La₁₂Co₆Zn (Im3̄, cubic)
functional: r2SCAN
number of electrons outside the atoms per formula unit: 0.59

Ba₃RuN₃ (P6₃/m, hexagonal)
functional: r2SCAN
number of electrons outside the atoms per formula unit: 0.17

Sr₄BiSe₂ (Cmcm, orthorhombic)
functional: r²SCAN+rVV10
number of electrons outside the atoms per formula unit: 0.33

YC (C2/m)
functional: r²SCAN+rVV10
number of electrons outside the atoms per formula unit: 0.05